DFT results

compound  symmetry  case  functional  remark  result
Cs2PbSn2Te4  C2/m  -  HSE06  -  mean atomic volume 41 Å³ per atom
HfZrMoZn  P4mm  -  r²SCAN+SOC  doubtful: it includes the strain energy of another functional's geometry  formation enthalpy -0.2 eV atom⁻¹
SrMg4Ga2  Cmmm  (100) surface, 4.5 Å film  optB88-vdW  -  work function Φ 3.3 eV
Sc2AsO  R-3m, No. 166  Ga(As) defect, substitution level 1/7  HSE06  -  mean density of states in a window of roughly ±0.4 eV centred on EF 0.363 states/eV per atom